Formula & System & Method & Remark & Result \\
\hline
diamond (C) & substitutional Cu, charge +1, spin 1, about C3v symmetry, nucleus: C with 4 C at 1.52 to 1.55 Å and 1 Cu at 2.48 Å, 2.48 Å from the atom with the most spin, mean of 3 alike & PBEsol on HSE06 geometries & - & isotropic ¹³C hyperfine coupling constant -4.63 MHz; dipolar ¹³C hyperfine coupling constant T (A∥ = a_iso + 2T) 0.83 MHz; integrated spin magnetization in the atom's Voronoi volume 0.005 electrons \\
4H-SiC & pair made of a B dopant on a C site and interstitial C, 4H polytype, charge 0, spin 1/2, on the quasi-cubic site of C, about Cs symmetry, nucleus: C with 1 B at 1.39 Å and 2 Si at 1.77 Å, with the most spin & HSE06 & this charge is never the stable one & isotropic ¹³C hyperfine coupling constant 62.2 MHz; dipolar ¹³C hyperfine coupling constant T (A∥ = a_iso + 2T) 44.9 MHz; integrated spin magnetization in the atom's Voronoi volume 0.463 electrons; spin-up minus spin-down s occupation in the atom's PAW sphere 0.017 electrons; atomic p spin population ρp (PAW sphere) 0.249 electrons \\